First-principles data

We ran r2SCAN+D3 on NaOH (Imm2) and found that its net spin moment is 0.0 μB/atom. We ran vdW-DF3-opt2 on chalcopyrite AgGaS₂ and found that its net spin moment is 0.0 μB/atom.